Computed values

r2SCAN meta-GGA predicts that RbNaMgCl<sub>4</sub> (space group Pnma) has a bulk modulus B of 14 GPa.